Simulation summary

monoclinic Sn5GeSe6 (space group C2/m, monoclinic) was studied in r2SCAN+rVV10, where its electron occupation of the 5s subshell per tin atom equals 1.9, its centre of gravity of the occupied Sn 5s states with respect to the Fermi energy equals -6.41 eV, its electron occupation of the 5p subshell per tin atom equals 1.8, its electron occupation of the 4s subshell per germanium atom equals 1.9, its centre of gravity of the occupied Ge 4s states with respect to the Fermi energy equals -7.71 eV and its electron occupation of the 4p subshell per germanium atom equals 1.9.
Within r2SCAN+U+rVV10, triclinic C6H14Cr3N2O10 (space group P-1, triclinic) is found to have an electron occupation of the 2p subshell per nitrogen atom of 3.4, a centroid of the occupied N 2p PDOS (E_VBM = 0) of -6.72 eV, an electron occupation of the 1s subshell per hydrogen atom of 0.7, a centroid of the occupied H 1s PDOS (E_VBM = 0) of -5.07 eV, an electron occupation of the 3d subshell per chromium atom of 3.9 and a centroid of the occupied Cr 3d PDOS (E_VBM = 0) of -3.56 eV.
Within r²SCAN, Ti2Pd8Ge (space group Immm) is found to have an electron occupation of the 3d subshell per titanium atom of 2.7, a centre of gravity of the occupied Ti 3d states with respect to the Fermi energy of -2.45 eV, an electron occupation of the 4d subshell per palladium atom of 9.3, a centre of gravity of the occupied Pd 4d states with respect to the Fermi energy of -3.34 eV, an electron occupation of the 4s subshell per germanium atom of 1.4 and a centre of gravity of the occupied Ge 4s states with respect to the Fermi energy of -9.64 eV.
Within r2SCAN+rVV10, triclinic Tl2CN2 (space group P-1, triclinic) is found to have an electron occupation of the 6s subshell per thallium atom of 1.7, a centroid of the occupied Tl 6s PDOS (E_VBM = 0) of -4.28 eV, an electron occupation of the 6p subshell per thallium atom of 0.9, a centroid of the occupied Tl 6p PDOS (E_VBM = 0) of -3.75 eV, an electron occupation of the 2p subshell per carbon atom of 1.9 and a centroid of the occupied C 2p PDOS (E_VBM = 0) of -5.25 eV.
Within r²SCAN, La4Rh3Au (space group Pmm2) is found to have an electron occupation of the 5d subshell per lanthanum atom of 2.1, a centre of gravity of the occupied La 5d states with respect to the Fermi energy of -2.18 eV, an electron occupation of the 4f subshell per lanthanum atom of 0.2, a centre of gravity of the occupied La 4f states with respect to the Fermi energy of -1.89 eV, an electron occupation of the 4d subshell per rhodium atom of 8.4 and a centre of gravity of the occupied Rh 4d states with respect to the Fermi energy of -2.20 eV.
Within r²SCAN, tetragonal CaYPt4Si4 (space group P4mm, tetragonal) is found to have an electron occupation of the 4d subshell per yttrium atom of 2.2, a centre of gravity of the occupied Y 4d states with respect to the Fermi energy of -2.98 eV, an electron occupation of the 5d subshell per platinum atom of 9.0, a centre of gravity of the occupied Pt 5d states with respect to the Fermi energy of -4.54 eV, an electron occupation of the 3p subshell per silicon atom of 3.0 and a centre of gravity of the occupied Si 3p states with respect to the Fermi energy of -4.27 eV.
orthorhombic KLiPaS3 (space group Cmcm, orthorhombic) was studied in r²SCAN, where its electron occupation of the 3p subshell per potassium atom equals 6.0, its centroid of the occupied K 3p PDOS (E_VBM = 0) equals -14.78 eV, its electron occupation of the 6d subshell per protactinium atom equals 2.4, its electron occupation of the 5f subshell per protactinium atom equals 1.8, its centroid of the occupied Pa 5f PDOS (E_VBM = 0) equals -1.25 eV and its electron occupation of the 3p subshell per sulfur atom equals 4.8.
rhombohedral La2CS (space group R-3m, rhombohedral) was studied in r²SCAN, where its electron occupation of the 5d subshell per lanthanum atom equals 1.8, its electron occupation of the 4f subshell per lanthanum atom equals 0.2, its centre of gravity of the occupied La 4f states with respect to the Fermi energy equals -1.31 eV, its electron occupation of the 2p subshell per carbon atom equals 3.3, its centre of gravity of the occupied C 2p states with respect to the Fermi energy equals -0.59 eV and its electron occupation of the 3p subshell per sulfur atom equals 4.7.
Within r²SCAN, tetragonal MnIrPtAl (space group I-4m2, tetragonal) is found to have an electron occupation of the 3p subshell per aluminum atom of 2.4 and a centre of gravity of the occupied Al 3p states with respect to the Fermi energy of -4.63 eV.
Cs3NaMnCl6 (space group R-3c) was studied in r2SCAN+U+rVV10, where its electron occupation of the 5p subshell per cesium atom equals 6.0, its centroid of the occupied Cs 5p PDOS (E_VBM = 0) equals -6.72 eV, its electron occupation of the 3d subshell per manganese atom equals 5.2, its centroid of the occupied Mn 3d PDOS (E_VBM = 0) equals -2.56 eV, its electron occupation of the 3p subshell per chlorine atom equals 5.7 and its centroid of the occupied Cl 3p PDOS (E_VBM = 0) equals -1.72 eV.
Within r²SCAN, tetragonal Pu2RuPt3Si4 (space group P-4m2, tetragonal) is found to have an electron occupation of the 6d subshell per plutonium atom of 2.6, a centre of gravity of the occupied Pu 6d states with respect to the Fermi energy of -3.68 eV, an electron occupation of the 5f subshell per plutonium atom of 5.3, a centre of gravity of the occupied Pu 5f states with respect to the Fermi energy of -1.22 eV, an electron occupation of the 4d subshell per ruthenium atom of 7.5 and a centre of gravity of the occupied Ru 4d states with respect to the Fermi energy of -2.65 eV.
monoclinic CsRb2YCl6 (space group P21/c, monoclinic) was studied in r2SCAN+rVV10, where its electron occupation of the 5p subshell per cesium atom equals 6.0, its centroid of the occupied Cs 5p PDOS (E_VBM = 0) equals -5.91 eV, its electron occupation of the 4p subshell per rubidium atom equals 6.0, its centroid of the occupied Rb 4p PDOS (E_VBM = 0) equals -8.35 eV, its electron occupation of the 4d subshell per yttrium atom equals 1.6 and its electron occupation of the 3p subshell per chlorine atom equals 5.6.